Computed values

HSE06 hybrid DFT gives ZrGeO4 (space group I-4m2) a theoretical direct band gap of 5.151 eV.